DFT results

## CCC(a) → C2(a) + C(a), CoSi(100), Co/Si termination
r2SCAN+rVV10//rev-vdW-DF2 results
remark: the same calculation in rev-vdW-DF2 missed its lab check; the slab's lower magnetic state isn't used
energy barrier for the surface reaction from the adsorbed initial state: 1.26 eV